Relaxed structures from a DFT study of these cases:
- an As vacancy with added F near the interface of Al2O3 on Ga-terminated GaAs(001)
- an As vacancy near the interface of Al2O3 on Ga-terminated GaAs(001)

They can include metastable forms and reference structures, such as a clean host or a free molecule. Learned potentials proposed many of the starting structures, and made any amorphous part.

A periodic cell (Al56As48FGa56H2O95, charge -1), relaxed in HSE06:
258
Lattice="11.3358 0 0 0 11.3358 0 -0.0466 0.1965 31.2178" pbc="T T T"
O 1.744 4.088 0.222
Ga 8.665 8.694 0.151
Ga 2.564 8.822 0.227
Ga 8.162 2.745 0.256
Ga 5.799 5.498 0.321
Ga 0.132 11.259 0.312
Ga 5.262 0.473 0.485
Ga 2.859 2.906 0.975
As 9.812 4.292 1.375
As 1.255 7.149 1.466
As 7.064 7.265 1.477
As 4.098 10.053 1.693
As 9.892 10.056 1.727
As 1.334 1.336 1.914
As 6.959 1.462 1.87
As 4.368 4.442 1.951
Ga 8.459 5.737 2.917
Ga 11.215 2.971 2.994
Ga 2.692 5.843 3.041
Ga 11.291 8.533 3.05
Ga 5.601 8.603 3
Ga 8.447 0.039 3.191
Ga 5.695 2.967 3.337
Ga 2.788 11.345 3.296
As 1.325 4.35 4.448
As 9.85 7.116 4.435
As 9.84 1.564 4.493
As 4.159 7.227 4.461
As 6.99 9.956 4.517
As 4.201 1.506 4.613
As 7.135 4.434 4.566
As 1.324 9.918 4.571
Ga 11.256 0.097 5.896
Ga 2.731 2.943 5.946
Ga 5.59 5.804 5.901
Ga 11.287 5.769 5.918
Ga 8.44 8.53 5.894
Ga 5.637 0.085 5.99
Ga 8.46 2.935 5.979
Ga 2.76 8.556 5.989
As 4.185 4.368 7.324
As 9.841 9.998 7.265
As 1.332 1.493 7.356
As 7.056 1.506 7.384
As 9.884 4.346 7.35
As 1.311 7.19 7.392
As 7.009 7.17 7.364
As 4.188 10 7.355
Ga 2.793 0.087 8.778
Ga 5.597 2.932 8.754
Ga 11.267 2.933 8.782
Ga 8.422 5.707 8.768
Ga 2.767 5.777 8.753
Ga 5.581 8.591 8.789
Ga 8.502 11.369 8.81
Ga 11.188 8.682 8.871
As 4.193 1.518 10.183
As 9.85 1.544 10.202
As 1.385 4.328 10.153
As 6.995 4.329 10.214
As 9.839 7.09 10.174
As 4.177 7.172 10.208
As 1.44 10.002 10.227
As 6.976 10.023 10.168
F 9.886 9.967 10.217
Ga 8.53 8.683 11.515
Ga 5.61 0.089 11.595
Ga 2.74 2.9 11.588
Ga 8.401 2.887 11.63
Ga 11.3 5.73 11.554
Ga 5.623 5.804 11.633
Ga 11.217 11.352 11.572
Ga 2.804 8.586 11.686
As 1.343 1.5 13.028
As 4.148 4.346 12.951
As 9.891 4.312 12.951
As 1.322 7.129 13.049
As 7.021 7.297 13.008
As 6.994 1.454 13.102
As 4.256 10.037 13.068
As 9.879 9.973 13.124
Ga 8.472 5.783 14.232
Ga 2.866 0.174 14.428
Ga 5.488 2.945 14.398
Ga 11.287 2.964 14.432
Ga 2.772 5.7 14.44
Ga 11.31 8.581 14.526
Ga 8.429 11.316 14.52
Ga 5.568 8.592 14.58
As 6.99 4.445 15.579
As 9.869 1.498 15.816
As 9.829 7.036 15.84
As 1.588 9.969 15.795
As 4.006 7.188 15.894
As 4.114 1.647 15.994
As 1.356 4.311 15.958
As 7.077 9.954 16.098
Ga 8.215 2.896 16.899
Ga 0.219 0.193 16.982
Ga 5.621 5.819 17.05
Ga 5.806 0.396 17.228
Ga 0.158 5.972 17.326
Ga 8.204 8.031 17.347
Ga 2.381 2.723 17.6
Ga 2.656 8.568 17.662
O 6.985 1.781 17.903
O 0.909 7.673 17.915
O 6.665 7.162 17.964
H 5.031 4.756 18.066
O 1.29 1.238 18.196
O 11.167 10.412 18.444
O 8.697 3.688 18.474
O 4.31 8.389 18.661
O 4.793 11.216 18.702
Al 11.114 8.703 18.81
O 11.251 5.075 18.932
O 9.432 8.017 18.867
O 2.819 3.879 19.014
O 2.314 9.983 19.232
Al 7.546 2.442 19.504
Al 5.818 7.621 19.544
Al 1.123 11.292 19.553
Al 10.023 3.877 19.689
Al 4.006 9.746 19.793
Al 5.219 0.775 20.11
O 6.384 3.779 20.095
Al 4.384 4.039 20.078
Al 1.379 4.747 20.122
O 4.936 6.064 20.238
O 6.926 0.747 20.329
O 9.129 2.308 20.327
O 1.89 6.586 20.292
O 0.335 3.169 20.363
O 7.35 6.915 20.407
O 6.074 9.3 20.463
Al 8.888 7.695 20.578
O -0.016 8.591 20.591
O 4.358 2.22 20.688
Al 7.223 5.206 20.811
O 10.903 11.283 20.789
O 9.039 4.916 20.869
O 1.859 0.885 21.008
Al 3.475 6.69 21.044
O 8.743 9.372 21.117
O 3.827 8.443 21.175
Al 7.336 10.5 21.213
O 4.285 11.01 21.192
O 3.099 4.651 21.282
Al 9.74 1.124 21.361
Al 0.582 7.071 21.408
Al 10.411 9.796 21.589
Al 0.899 2.204 21.673
O 0.305 5.296 21.652
Al 3.395 1.178 21.815
O 9.89 7.142 22.052
O 8.569 0.243 22.236
Al 5.028 9.272 22.24
Al 9.991 5.27 22.39
O 6.758 5.21 22.532
O 10.769 1.844 22.628
O 2.162 2.745 22.822
O 3.551 6.551 22.919
O 6.477 10.326 22.852
Al 2.988 4.48 23.035
O 1.058 7.685 23.014
O 6.04 7.875 23.044
O 6.677 2.116 23.271
O 9.024 3.86 23.32
Al 5.393 6.187 23.33
O 10.752 9.684 23.325
O 3.988 0.859 23.458
Al 7.233 3.801 23.512
O 4.634 4.376 23.629
O 3.73 9.408 23.603
Al 7.661 0.348 23.76
Al 10.656 7.625 23.819
Al 2.655 7.922 23.785
Al 9.84 2.46 24.001
O 10.636 5.831 24.022
Al 7.135 8.869 24.091
O 1.492 0.684 24.273
Al 5.338 1.623 24.278
Al 0.382 10.665 24.469
Al 3.083 10.897 24.45
Al 1.537 2.572 24.605
O 2.026 4.442 24.554
O 8.245 10.193 24.577
O 8.775 7.814 24.683
O 8.763 1.395 24.84
O 11.159 3.086 24.957
O 1.766 9.69 25.006
O 5.309 6.286 25.083
O 6.422 0.5 25.209
O 6.824 4.216 25.16
Al 5.017 4.458 25.415
Al 10.873 4.806 25.389
O 4.683 2.649 25.521
O 2.325 7.186 25.463
Al 9.486 9.381 25.498
O 11.024 8.175 25.562
O 6.116 8.959 25.628
O 10.612 10.775 25.821
O 3.99 11.397 25.93
Al 2.244 5.464 26.008
Al 1.335 8.466 26.219
O 9.396 5.132 26.322
Al 5.861 7.335 26.342
Al 7.794 1.147 26.415
O 2.026 2.297 26.365
Al 5.65 10.528 26.371
Al 8.966 7.1 26.494
Al 3.701 1.727 26.597
O 3.753 4.873 26.635
Al 7.612 4.571 26.717
O 0.626 5.233 26.725
O 7.346 6.508 26.819
O 7.918 2.777 27.032
O 8.883 8.909 27.092
Al 10.536 11.082 27.549
O 4.615 7.243 27.58
O 6.687 11.49 27.603
O 2.084 9.021 27.74
O 9.077 0.685 27.79
Al 0.857 2.296 27.763
O 6.039 4.532 27.777
O 4.825 9.845 27.842
O 0.694 0.554 28.012
O 10.67 3.161 27.98
O 9.951 6.916 27.982
Al 10.401 5.174 28.081
O 4.346 1.676 28.211
Al 4.499 5.546 28.25
Al 9.01 2.651 28.417
Al 3.739 8.544 28.379
O 11.01 9.697 28.502
O 8.609 4.515 28.712
Al 9.659 8.545 28.758
Al 4.821 11.315 28.77
Al 1.421 10.352 28.911
O 1.861 2.839 29.099
O 3.011 5.396 29.08
Al 7.69 11.455 29.21
Al 6.936 4.855 29.271
O 3.015 11.295 29.274
Al 3.129 1.718 29.525
O 0.09 5.339 29.568
O 5.666 6.017 29.722
O 8.422 9.843 29.701
Al 1.708 4.579 29.771
O 8.287 1.847 29.865
O 3.498 8.491 30.051
O 6.006 11.452 30.072
H 10.779 0.966 30.387
O 9.78 7.722 30.453
O 1.174 10.149 30.691
O 6.91 4.227 30.903
O 3.932 1.967 31.043
Ga 10.857 6.256 31.131

A periodic cell (Al56As48FGa56H2O95, net moment 1 μB), relaxed in HSE06:
258
Lattice="11.3358 0 0 0 11.3358 0 -0.0466 0.1965 31.2178" pbc="T T T"
Ga 8.684 8.694 0.14
Ga 8.177 2.743 0.235
O 1.748 4.072 0.226
Ga 2.594 8.821 0.203
Ga 5.809 5.488 0.309
Ga 0.153 11.25 0.301
Ga 5.27 0.453 0.461
Ga 2.875 2.891 0.962
As 9.832 4.281 1.364
As 1.292 7.133 1.422
As 7.08 7.258 1.463
As 4.109 10.048 1.695
As 9.926 10.04 1.725
As 6.985 1.431 1.831
As 1.354 1.322 1.913
As 4.392 4.417 1.947
Ga 8.477 5.733 2.887
Ga 11.233 2.956 2.98
Ga 2.696 5.819 2.998
Ga 0.026 8.519 3.009
Ga 5.627 8.594 2.976
Ga 8.477 0.039 3.164
Ga 5.717 2.905 3.3
Ga 2.801 11.337 3.3
As 1.349 4.331 4.436
As 9.92 7.103 4.377
As 4.149 7.22 4.412
As 9.864 1.548 4.495
As 7.156 4.385 4.514
As 7.016 9.964 4.489
As 4.225 1.479 4.628
As 1.347 9.906 4.588
Ga 5.533 5.729 5.78
Ga 8.539 8.574 5.787
Ga 11.273 0.086 5.912
Ga 2.754 2.934 5.942
Ga 11.282 5.722 5.892
Ga 5.659 0.045 5.999
Ga 8.501 2.945 5.966
Ga 2.808 8.547 5.986
As 7.256 6.922 6.982
As 4.186 4.377 7.329
As 1.333 7.155 7.343
As 9.847 9.998 7.317
As 1.385 1.455 7.357
As 7.043 1.539 7.352
As 9.939 4.299 7.38
As 4.281 9.908 7.409
Ga 8.456 0.116 8.743
Ga 5.595 2.943 8.768
Ga 11.309 2.867 8.793
Ga 8.449 5.722 8.758
Ga 2.743 5.769 8.764
Ga 11.272 8.603 8.772
Ga 2.815 11.368 8.79
Ga 5.477 8.709 9.221
F 6.779 7.367 9.451
As 4.173 1.528 10.185
As 9.846 1.495 10.214
As 1.348 4.34 10.164
As 6.997 4.346 10.205
As 9.825 7.2 10.163
As 1.333 10.021 10.232
As 3.978 7.184 10.343
As 7.052 10.199 10.289
Ga 11.268 5.792 11.543
Ga 2.733 2.935 11.587
Ga 8.375 2.884 11.625
Ga 5.578 5.819 11.607
Ga 8.405 8.628 11.597
Ga 11.262 0.111 11.665
Ga 5.602 0.204 11.679
Ga 2.647 8.623 11.781
As 9.87 4.333 12.918
As 4.135 4.361 12.967
As 6.957 7.279 13.038
As 1.357 1.55 13.061
As 1.247 7.127 13.118
As 9.856 9.982 13.06
As 4.222 10.065 13.056
As 6.982 1.526 13.169
Ga 8.459 5.784 14.236
Ga 11.253 3.006 14.439
Ga 2.86 0.184 14.459
Ga 5.46 2.993 14.452
Ga 2.755 5.711 14.46
Ga 11.252 8.61 14.546
Ga 8.419 11.329 14.503
Ga 5.523 8.631 14.597
As 6.977 4.482 15.604
As 9.854 1.509 15.803
As 9.795 7.052 15.844
As 1.556 9.982 15.795
As 3.978 7.215 15.901
As 4.095 1.664 16.015
As 1.337 4.325 15.967
As 7.067 9.97 16.087
Ga 8.203 2.908 16.898
Ga 0.202 0.213 16.986
Ga 5.596 5.851 17.061
Ga 5.8 0.411 17.234
Ga 0.141 5.992 17.331
Ga 8.178 8.04 17.357
Ga 2.36 2.733 17.616
Ga 2.626 8.595 17.694
O 6.981 1.791 17.894
O 0.882 7.694 17.909
O 6.639 7.187 17.969
H 5.001 4.774 18.051
O 1.272 1.248 18.197
O 11.151 10.424 18.438
O 8.695 3.696 18.466
O 4.293 8.403 18.656
O 4.785 11.231 18.7
Al 11.085 8.718 18.813
O 11.24 5.089 18.927
O 9.408 8.029 18.864
O 2.81 3.894 19.01
O 2.305 9.992 19.222
Al 7.536 2.447 19.504
Al 5.799 7.633 19.557
Al 1.107 11.3 19.558
Al 10.016 3.885 19.686
Al 4.004 9.759 19.795
Al 5.205 0.79 20.114
O 6.375 3.788 20.081
Al 4.373 4.052 20.082
Al 1.368 4.761 20.124
O 4.917 6.067 20.232
O 6.914 0.759 20.322
O 9.122 2.315 20.32
O 1.877 6.602 20.285
O 0.328 3.179 20.352
O 7.334 6.92 20.405
O 6.062 9.314 20.454
Al 8.872 7.699 20.583
O 11.303 8.602 20.587
O 4.345 2.235 20.689
Al 7.218 5.21 20.806
O 10.893 11.286 20.783
O 9.031 4.925 20.862
O 1.849 0.895 20.999
Al 3.46 6.697 21.045
O 8.728 9.376 21.116
O 3.827 8.449 21.168
Al 7.325 10.51 21.208
O 4.27 11.023 21.187
O 3.079 4.663 21.278
Al 9.733 1.132 21.355
Al 0.568 7.081 21.405
O 0.296 5.305 21.645
Al 10.395 9.805 21.592
Al 0.891 2.216 21.665
Al 3.379 1.194 21.82
O 9.882 7.147 22.048
O 8.564 0.247 22.227
Al 5.023 9.275 22.243
Al 9.984 5.275 22.387
O 6.753 5.211 22.524
O 10.765 1.852 22.619
O 2.162 2.743 22.813
O 6.47 10.332 22.846
O 3.545 6.558 22.916
Al 2.982 4.484 23.031
O 1.052 7.691 23.01
O 6.038 7.877 23.034
O 6.676 2.116 23.261
O 9.021 3.863 23.312
Al 5.389 6.191 23.323
O 10.746 9.688 23.324
O 3.984 0.862 23.455
Al 7.23 3.801 23.503
O 4.629 4.38 23.619
O 3.726 9.41 23.599
Al 7.66 0.351 23.754
Al 10.652 7.627 23.818
Al 2.648 7.927 23.785
Al 9.838 2.464 23.996
O 10.634 5.833 24.017
Al 7.138 8.867 24.082
O 1.49 0.684 24.267
Al 5.337 1.624 24.269
Al 3.081 10.899 24.447
O 2.023 4.44 24.549
Al 0.381 10.665 24.466
Al 1.536 2.568 24.601
O 8.244 10.194 24.568
O 8.778 7.816 24.676
O 8.763 1.397 24.833
O 11.159 3.086 24.95
O 1.765 9.689 25.005
O 5.31 6.286 25.075
O 6.423 0.502 25.202
O 6.821 4.214 25.151
Al 5.015 4.459 25.404
Al 10.879 4.806 25.382
O 4.683 2.652 25.51
O 2.323 7.185 25.46
Al 9.484 9.383 25.493
O 11.022 8.173 25.562
O 6.12 8.955 25.616
O 10.611 10.776 25.817
O 3.992 11.397 25.923
Al 2.247 5.463 26.002
Al 1.335 8.464 26.218
O 9.401 5.129 26.317
Al 5.867 7.333 26.334
Al 7.794 1.151 26.407
O 2.029 2.296 26.36
Al 5.653 10.525 26.353
Al 8.974 7.098 26.487
Al 3.706 1.729 26.587
O 3.755 4.872 26.632
Al 7.615 4.571 26.703
O 0.63 5.232 26.722
O 7.353 6.505 26.81
O 7.925 2.779 27.027
O 8.886 8.907 27.089
Al 10.539 11.08 27.545
O 4.623 7.236 27.574
O 6.685 11.491 27.596
O 2.092 9.014 27.738
O 9.076 0.679 27.786
Al 0.865 2.293 27.758
O 6.051 4.531 27.775
O 4.835 9.84 27.824
O 0.699 0.551 28.008
O 10.679 3.157 27.974
O 9.959 6.912 27.977
Al 10.413 5.17 28.071
O 4.357 1.679 28.2
Al 4.511 5.541 28.246
Al 9.019 2.654 28.409
Al 3.753 8.543 28.367
O 11.018 9.695 28.497
O 8.627 4.513 28.718
Al 9.67 8.541 28.747
Al 4.842 11.316 28.743
Al 1.432 10.352 28.896
O 1.868 2.829 29.099
O 3.04 5.374 29.101
Al 7.703 11.451 29.195
Al 6.953 4.859 29.263
O 3.031 11.289 29.259
Al 3.143 1.71 29.511
O 0.107 5.333 29.56
O 5.687 6.022 29.718
O 8.435 9.842 29.7
Al 1.722 4.566 29.772
O 8.302 1.845 29.857
O 3.539 8.487 30.044
O 6.017 11.443 30.058
H 10.794 0.969 30.393
O 9.793 7.717 30.447
O 1.195 10.143 30.681
O 6.924 4.226 30.898
O 3.941 1.953 31.036
Ga 10.868 6.251 31.109
